With DFT-PBEsol, we obtain for Ca4H6BrCl (space group C2/m) (+1.5% biaxial strain in the (010) plane) a lowest optical phonon at the zone centre (negative if imaginary) of 93.08 cm⁻¹, a mean electronic relative permittivity of 4.990 and a long-wavelength refractive index (mean over directions) of 2.234.
With DFT (r2SCAN), we obtain for RbKAs2F8 (space group C2) (remark: doubtful) a hole mass (harmonic mean over directions) of 7.207 m_e.
Calculations on AlSiP (space group P3m1, #156) (-4.5% uniaxial strain along [0001]) with DFT (r2SCAN) yield an energy relative to the unstrained cell of 23.19 meV/atom and a uniaxial stress, positive in tension of -7.978 GPa.
With PET-OMat-S (machine-learned potential), we obtain for CuNiSn₄ (space group R3̄m, #166) an energy of formation of -0.08 eV/atom.
With evGW@r2SCAN, we obtain for 8H-zinc sulphide a theoretical band gap of 3.95 eV. Experiment gives it a band gap of 3.83 eV (8H).
Calculations on Sn₃PtS₄Se₂Te₂ (space group Cm, #8) with HSE06+D3(BJ) yield a theoretical band gap of 1.06 eV.
With DFT (r2SCAN), we obtain for MoAg₂Cu (space group I4/mmm, #139) a bulk modulus of 159 GPa.
Calculations on TaVAl (space group Imma) with hybrid DFT (HSE06) yield a volume of 15.3 Å³/atom.